Calculated properties

monolayer bismuth oxychloride stacked on monolayer antimonene; r2SCAN+rVV10 with HSE06 band edges; conduction-band edge of the top layer above that of the bottom layer -1.22 eV
WS2 on SnS2; r2SCAN+rVV10 with HSE06 band edges; conduction-band edge of the top layer above that of the bottom layer 1.11 eV
WTeSe on SnS; r2SCAN+rVV10 with HSE06 band edges; conduction-band edge of the top layer above that of the bottom layer -0.890 eV
WTeSe on MoSTe; r2SCAN+rVV10 with HSE06 band edges; conduction-band edge of the top layer above that of the bottom layer -0.588 eV